Computed values

| Compound | Space group | Functional | B0 [GPa] |
|---|---|---|---|
| NbWB2 (niobium tungsten boride) | Pmc21 | PBEsol | 318 |